First-principles data

PBEsol ΔSCF on r2SCAN+rVV10 geometries run on aminated monoclinic HfO2(001) slab with 3.8 NH2 and 3.8 OH per nm², both in bridge sites, surface Hf atom (bonded to 6 O; 1.7 Å below the adsorbate-free surface's top heavy atom) beside reacted Sn(NMe2)4 (turned into C8H25N4Sn (with H from the slab, on Hf and N)), at a coverage of 0.95/nm² (remark: its lab check passed, but had no case like this; the surface is metastable, as it has a lower form; its calibration, in a metal, may not carry over; other products may be lower; less sure for a transition metal in a compound) finished: core-level Hf 4f7/2 binding energy (from the vacuum level of the adsorbate-free surface, calibrated to one measured line) = 19.99 eV